compound, space group, system, functional, remark, result
AgNCO, P21/m, "Re incorporated on the Ag sublattice, 1 in 8", r²SCAN+rVV10, doubtful: the result may have an error that comes from the set-up or the analysis, maximum site-projected spin moment 2.010 Bohr magnetons
Al2Ni3Pt4, C2/m, "Co incorporated on the Pt sublattice (next to 4 Al, 4 Ni and 4 Pt), 1 in 16", r²SCAN+rVV10, -, spin polarisation of the electronic states near the Fermi level -39.76 %; cell spin magnetic moment 8.9 Bohr magnetons; maximum site-projected spin moment 1.785 Bohr magnetons
Zr2MgN, R3m, "(11-20) face, 4.9 Å film", r²SCAN+rVV10, -, E_vac − EF 3.40 eV
Cu5Pt2Ge, Pbam, -, r²SCAN, -, N(E) within ~0.4 eV of EF 0.314 states/eV per atom